First-principles data

Sn2InCa (111) [P4/mmm] by r2SCAN → work function φ 3.72 eV
PdYSi2 (001) [Cmcm] by r2SCAN+rVV10 → work function φ 4.16 eV
GaInZnCo (310) [P4_2nm], ISPIN = 1 by r2SCAN → work function φ 4.27 eV
Ge2Te3 (0001) [R-3m] by PBEsol → work function φ 4.90 eV
Sc2GaGeO2 [P-4m2], (114) surface by PBEsol → work function φ 3.23 eV
SnRa (010) [Cmcm] by r2SCAN → work function φ 1.75 eV
Sn2ThN (102) [P4/nmm] by r2SCAN → work function φ 3.64 eV
Ta4C3P [P63/mmc], (10-10) surface by r2SCAN+rVV10 → work function φ 4.03 eV
alpha-Zr [P63/mmc], (20-21) surface by r2SCAN+D4 → work function φ 3.70 eV [observed: Zr (P63/mmc): work function 4.1 eV (thermionic emission)]
PtFe3 (112) [Immm] by r2SCAN → work function φ 4.74 eV
Sc4Se3S2 (0001) [R-3m] by r2SCAN+rVV10 → work function φ 5.39 eV
ScMo2C2H (01-12) [P-3m1] by r2SCAN → work function φ 3.81 eV